{"compound": "C22H24N6O12Zn2", "space_group": "P-1", "method": "HSE06", "calculated bandgap energy [eV]": 4.96}
{"compound": "BaPtZnSn2", "space_group": "P4/nmm", "method": "r2SCAN", "optical reflectivity R at 450 nm [%]": 45, "optical reflectivity R at 550 nm [%]": 47, "optical reflectivity R at 633 nm [%]": 54, "optical reflectivity R at 650 nm [%]": 53}